Task: estimate the rMS-RPBEl result for an InAlBP₃(112̄0) slab (P3m1) (7.4 Å slab) (remark: doubtful: it includes the strain energy of another functional's geometry).
Answer: surface energy per unit area 0.28 J/m2

Task: estimate the r²SCAN+SOC result for a Ti₄AgZn(110) slab (P4/mmm) (4.2 Å slab) (remark: doubtful: it includes the strain energy of another functional's geometry).
Answer: surface energy per unit area 1.92 J/m2

Task: estimate the r²SCAN result for an YHfP₂(112̄0) slab (R3̄m) (3.8 Å slab).
Answer: surface energy per unit area 1.42 J/m2

Task: estimate the r²SCAN result for a LaScGa₂(110) slab (Fm3̄m) (5.0 Å slab).
Answer: surface energy per unit area 0.89 J/m2

Q: What does vdW-DF give for an AlB₃P₂As₂(112̄0) slab (P3m1) (6.7 Å slab) (remark: doubtful: it includes the strain energy of another functional's geometry)?
A: The surface energy per unit area is 0.51 J/m2.

Task: estimate the HSE result for a BaPdO₃(101̄0) slab (P6₃mc) (19.6 Å slab).
Answer: surface energy per unit area 0.48 J/m2

Q: What does PET-MAD-S 1.6 (machine-learned potential) give for a ZrPd₂In(110) slab (P4/mmm) (7.2 Å slab)?
A: The surface energy per unit area is 1.17 J/m2.

Q: What does HISS give for an In₂Al₃P₄Sb(010) slab (Cm) (8.2 Å slab) (remark: doubtful: it includes the strain energy of another functional's geometry)?
A: The surface energy per unit area is 0.79 J/m2.